Simulation summary

amorphous SiO2 with 4.1 OH per nm², band of the umbrella of CH3 bonded to C (one mode per cell) at the reacting site after the step O-H* + O-Si(nPr)Cl2* → (O)2Si(nPr)Cl* + HCl (earlier: Si(nPr)Cl3 binds at O-H and loses Cl as HCl), 1.5 nm² cell / DFT (PBEsol) (remark: such values missed their lab check in r2SCAN+rVV10; one small patch, and a learned potential made the glass; the product may have lower forms) / band position (harmonic approximation): 1339 cm^-1
hydroxylated monoclinic HfO2 (-111) facet with 2.3 terminal OH and 2.3 μ-OH groups per nm², Ru atom (in a molecule with no bond to the surface; bonded to 10 C) of intact adsorbed Ru(EtCp)2, coverage 0.76 per nm² / HSE06 ΔSCF on r2SCAN+rVV10 geometries (remark: its lab check passed, but had no case like this; its calibration, in a metal, may not carry over; less sure for a transition metal in a compound) / Ru 3d5/2 BE (vs. E_vac of the adsorbate-free surface, one-point calibration to experiment): 285.20 eV